Calculated properties

Crystal  Case  Method  Remark  Result
hydroxylated monoclinic HfO2(001), with 7.6 bridging OH per nm²  Zn atom (in C2H5Zn; bonded to C, and to 3 O of the surface) of the adsorbed product of the step O-H* + ZnEt2 → O-ZnEt* + C2H6, coverage 0.95 per nm²  HSE06 ΔSCF on r²SCAN+rVV10 geometries  its lab check passed, but had no case like this; its calibration, in a metal, may not carry over; the product may have lower forms  BE(Zn 2p3/2) relative to E_vac of the surface prior to adsorption (single-line experimental calibration) 1026.41 eV
hydroxylated wurtzite ZnO(0001), with 5.6 bridging OH per nm²  surface Zn atom (bonded to 4 O; 1.3 Å below the adsorbate-free surface's top heavy atom) beside the adsorbed product of the step O-H* + Sn(OMe)4 → O-Sn(OMe)3* + MeOH, coverage 0.92 per nm²  PBEsol ΔSCF on r²SCAN+rVV10 geometries  its lab check passed, but had no case like this; the slab has an unscreened polarization field; the slab's own field lowers the top's lines by roughly 0.2 eV against the substrate's; its calibration, in a metal, may not carry over; the product may have lower forms  BE(Zn 2p3/2) relative to E_vac of the surface prior to adsorption (single-line experimental calibration) 1024.66 eV
bare Cu(110)  Zn atom (in C2H5Zn; bonded to C, and to 5 Cu of the surface) of the adsorbed product of the step ZnEt2 → ZnEt* + Et*, coverage 0.93 per nm²  RPBE ΔSCF on r²SCAN+rVV10 geometries  its lab check passed, but had no case like this; its calibration, in a metal, may not carry over; the product may have lower forms  Zn 2p3/2 binding energy (referenced to the Fermi level, calibrated to one measured line) 1021.08 eV
amorphous InGaZnO4 with 6.9 OH per nm²  surface Zn atom (bonded to 4 O; 2.5 Å below the adsorbate-free surface's top heavy atom) beside the adsorbed product of the step O-In(acac)2* + H2O → O-In(OH)(acac)* + Hacac (earlier: In(acac)3 binds at O-H and loses acac as Hacac), coverage 0.86 per nm²  PBEsol ΔSCF on r²SCAN+rVV10 geometries  its lab check passed, but had no case like this; one small patch, and a learned potential made the glass; the surface is metastable, as it has a lower form; its calibration, in a metal, may not carry over; the product may have lower forms  BE(Zn 2p3/2) relative to E_vac of the surface prior to adsorption (single-line experimental calibration) 1025.79 eV
diamond(111) slab whose top C atoms each bear a single H  Zn atom (in C2H5Zn; bonded to C, and to C of the surface) of the adsorbed product of the step C-H* + ZnEt2 → C-ZnEt* + C2H6, coverage 1.14 × 10¹⁴ cm⁻²  HSE06 ΔSCF on r²SCAN+rVV10 geometries  its lab check passed, but had no case like this; its calibration, in a metal, may not carry over; the product may have lower forms  BE(Zn 2p3/2) relative to E_vac of the surface prior to adsorption (single-line experimental calibration) 1026.35 eV